DFT results

Within DFT (PBE), Ba2ZrTiO6 (P4/mmm) (+1.5% shear strain between [001] and [110]) is found to have a direction-averaged hole mass m_h (harmonic mean) of 1.276 mₑ, a strain-induced change in total energy of 0.997 meV/atom and a τ_shear of 1.491 GPa.

Within DFT (PBE), Al2CS (No. 160) (-3.6% biaxial strain in the (0001) plane, other dimensions held) (remark: doubtful) is found to have a direction-averaged hole mass m_h (harmonic mean) of 0.522 mₑ.

MgF2 (Pa-3) was studied in DFT (PBE) (remark: doubtful), where its direction-averaged hole mass m_h (harmonic mean) equals 3.051 mₑ.

Within DFT-LDA, Mg2Hg3Te5 (Imm2) (+2.25% shear strain between [100] and [010]) (remark: doubtful: the gap is so narrow that the bands may be inverted) is found to have a direction-averaged hole mass m_h (harmonic mean) of 0.083 mₑ.

Within DFT (PBE), Ba5P4 (Pnma) (+1.6% uniaxial strain along [001]) is found to have a direction-averaged hole mass m_h (harmonic mean) of 0.636 mₑ.

Within DFT (PBE), Mg3Zn5O8 (No. 44) (+0.75% biaxial strain in the (010) plane) is found to have a direction-averaged hole mass m_h (harmonic mean) of 0.883 mₑ, a strain-induced change in total energy of 0.823 meV/atom and a mean in-plane stress σ_∥ (positive = tensile) of 1.487 GPa.

Within vdW-DF, LiScO2 (I41/amd) is found to have a direction-averaged hole mass m_h (harmonic mean) of 1.506 mₑ.

Within DFT (PBEsol), LiLa4AuO8 (Cmmm) (+1.5% uniaxial strain along [001]) is found to have a direction-averaged hole mass m_h (harmonic mean) of 4.152 mₑ, a strain-induced change in total energy of 2.390 meV/atom and a σ (uniaxial, tension positive) of 3.573 GPa.

LiTaN2 (No. 166) was studied in DFT (PBE), where its direction-averaged hole mass m_h (harmonic mean) equals 0.367 mₑ.

Within PW91, Y3Sc2InN6 (No. 10) (-1.5% uniaxial strain along [100]) is found to have a direction-averaged hole mass m_h (harmonic mean) of 0.483 mₑ.

YInGa2O6 (No. 164) was studied in DFT (PBEsol), where its direction-averaged hole mass m_h (harmonic mean) equals 1.957 mₑ, its shear modulus (VRH average) equals 74.52 GPa, its Hill-averaged Young's modulus equals 196.5 GPa, its single-crystal elastic constant C11 equals 263.1 GPa and its single-crystal elastic constant C12 equals 134.3 GPa.

Rb4Si2GeCS2 (No. 8) was studied in PBE+D3 (remark: doubtful), where its direction-averaged hole mass m_h (harmonic mean) equals 1.893 mₑ.